Computed values

We ran r²SCAN+rVV10 on C2/m CuAl(001) on Pm-3m YMg(100) and found that its ideal work of separation is 3.05 J/m2, its shortest interatomic distance across the interface is 2.65 Å and its contact potential difference V_CPD is 1.42 eV.
We ran r²SCAN+rVV10 on barium(110)/wurtzite-structured gallium nitride (11−20) and found that its film–substrate separation is 2.08 Å.
We ran r²SCAN+rVV10 on aluminum arsenide (110)/aluminum phosphide (110) and found that its VBO (AlAs relative to AlP) is 0.64 eV.
When P31c Si3N4(10-10) on Pm-3m FeCo(110) is calculated with r²SCAN+rVV10 (remark: an idealized interface; this method failed its lab check), the relaxed-ion inverse interface capacitance is -0.8 m²/F and the interface contribution to EOT (relaxed ions) is -0.3 Å.
We ran r²SCAN+rVV10 with HSE06 band edges on P63/mmc Ti3Al(10-10) on Pnnm InS(010) (remark: this method failed a lab check: a barrier's change between two metals on one substrate) and found that its electron injection barrier is 1.06 eV and its hole injection barrier is 0.83 eV.
We ran r²SCAN+rVV10 on Im-3m Nb(110) on R-3m Ba3As2O8(01-12) and found that its shortest interatomic distance across the interface is 2.14 Å and its interfacial dipole is 2.45 eV.
When a Pd3Te2(010)/NaTmS2(10-14) junction is calculated with r²SCAN+rVV10 (remark: this method failed a lab check: work of separation), the ideal work of separation is 1.13 J/m2.
We ran DFT (r2SCAN) on Te_As at the Ag(110)/GaAs(110) interface (incorporated dose: 0.73x10^14 at/cm2) (remark: the reference site may not be converged; an idealized interface; this method failed its lab check on Si and Ge) and found that its E(solute at interface) − E(solute in bulk GaAs) is -0.85 eV.
When C2/c Pd5B2(100) on R-3m KErS2(10-14) is calculated with r²SCAN+rVV10, the shortest interatomic distance across the interface is 2.42 Å and the interfacial dipole is 1.18 eV.
We ran r²SCAN+rVV10 on a Ti5Si4(100)/silicon ditelluride (0001) junction and found that its ideal work of separation is 2.13 J/m2, its shortest interatomic distance across the interface is 2.45 Å and its contact potential difference V_CPD is -1.14 eV.
We ran r²SCAN+rVV10 on I4/mmm MoSi2(110) on F-43m GaAs(110) and found that its shortest interatomic distance across the interface is 2.39 Å and its interfacial dipole is -0.56 eV.
When Ni on GaAs(001) is calculated with r²SCAN with HSE06 band edges (remark: this method failed a lab check: a barrier's change between two contacts on one III–V crystal; this method failed a lab check: a barrier's change between two nitrides or other such compounds on Si or Ge), the electron injection barrier is 0.71 eV and the hole injection barrier is 0.52 eV. In experiments on Ni on GaAs, the Schottky barrier for electrons is 0.86 eV (300 K, n-type, as deposited, Au-capped Ni film, ideality factor 1.01, I-V) and the Schottky barrier for holes is 0.62 eV (p-type, I-V).